{"formula": "Cs1 F6 Ge1 Na1", "sg": "No. 186", "xc": "r²SCANh", "net moment [μB per atom]": 0.00}
{"formula": "B2 Mn1 Ni1 O6", "sg": "No. 148", "xc": "r²SCAN", "net moment [μB per atom]": 0.10}